Calculated properties

According to DFT-LDA, a sheet of S4 Ta1 W1 has an electron work function of 6.1 eV.